First-principles data

Formula & System & Functional & Remark & Gallium 2p core-level binding energy minus its mean value in the film without defects [eV] \\
\hline
InGaZnO4 (amorphous, quench rate = 3 K/ps) & Ga atom (neighbours O at 1.87, 1.90 and 1.92 Å; H at 1.53 Å; nearest metal Ga at 2.96 Å; 1.53 Å from the defect) at an O vacancy holding one H (charge -1; as H on metal; the missing O was bonded to 3 Ga; nearest metals Ga at 1.9 Å, Ga at 2.4 Å, Ga at 2.5 Å, Ga at 2.7 Å and Zn at 3.4 Å) & LAK ΔSCF on r²SCAN geometries & not checked against measurements; a learned potential made the glass; it may ionize in a larger cell; metals trap two of the electrons, and in HSE06 such forms are almost never as stable as charge +1; without the cell's charged background, about 0.2 eV higher per unit of positive charge & 0.09 \\